First-principles data

With HSE06, we obtain for In on Sn's site next to N on O's site in rutile SnO2 [P42/mnm] (remark: at or just beyond a band edge in HSE06) a double acceptor level (-1/-2) above Ev of 3.15 eV and a double acceptor level (-1/-2) below Ec of -0.31 eV.

With r2SCAN with HSE06 band edges, we obtain for N on S's site in Zn3SeS2 [Cc] (site 4a at 0.39 0.25 0.63, in the growth that favours it most) an energy of formation for net charge +1 with the electron chemical potential at the VBM of 3.31 eV, an energy of formation for net charge 0 with the electron chemical potential at the VBM of 2.88 eV and an energy of formation for net charge -1 with the electron chemical potential at the VBM of 2.98 eV.